Simulation summary

MACE-MPA-0 (machine-learned potential) run on Mn₃Co₃Ni (I4mm, no. 107) (remark: not the ground state) finished: formation energy = 0.0 eV/atom
ωB97X run on Sr₃GeH₂ (Cmcm, no. 63), in the unit cell of Sr₃PbH₂ finished: calculated band gap = 4.0 eV
PBEsol run on HgGeBi₂ (I4̄2d, no. 122) finished: formation energy = 0.2 eV/atom
r2SCAN run on AgCu₂O₄ (Imma, no. 74) finished: density of states within about 0.4 eV of the Fermi level = 0.432 states/eV per atom